DFT results

* Mo3Ti4 (space group Cm), at 15 GPa: HSE average DOS within approximately ±0.2 eV of the Fermi level 0.721 states/eV per atom
* Ba3SiAlSn2 (space group Imm2): BEEF-vdW volume 35 Å³/atom
* Hg5S3Se3Zn (space group P3m1): Stillinger-Weber (force field) C44 20.93 GPa, ν (Hill average) 0.335, longitudinal wave velocity of the polycrystalline aggregate 3.543 km/s, S-wave velocity of the polycrystalline material 1.765 km/s, Debye characteristic temperature from elastic data 199.9 K
* TiW (space group P4/mmm): MACE-MPA-0 (machine-learned potential) volume 16 Å³/atom
* SeSn3Te2 (space group I4/mmm), lattice parameters set to Ge3SeTe2 values: r²SCAN mean nearest-neighbour (NN) spacing 2.873 Å, mean Sn-site bond distance (CN = 6) 2.935 Å
* Al3As2Bi2In (space group P3m1): PET-MAD-S 1.6 (machine-learned potential) volume 29 Å³/atom
* Au4Cu3Ni2Sn3 (space group P3m1): LAK computed E_g 0.0 eV
* CrMo6Ta (space group C2/m), C2/m ordering: GGA-PBEsol average DOS within approximately ±0.4 eV of the Fermi level 0.590 states/eV per atom, highest phonon frequency at q = 0 for the cell used in the calculation 270.4 1/cm, E − E(Cmmm ordering) -8.414 meV atom⁻¹
* SZn (space group P63mc), at 10 GPa: HSE computed smallest direct gap 3.909 eV [measured: SZn (β, F-43m) at ambient pressure: band gap 3.6 eV (0 K)]
* Co6Ge6Ti (space group P6/mmm): optB88-vdW computed E_g 0.0 eV
* Hf2SnS4Te2 (space group P3m1), -1.6% biaxial strain in the (0001) plane: DFT-LDA computed E_g 0.0 eV
* NbMo4Co (space group F-43m), on the lattice of NbFe4Co: HSE average DOS within approximately ±0.2 eV of the Fermi level 0.713 states/eV per atom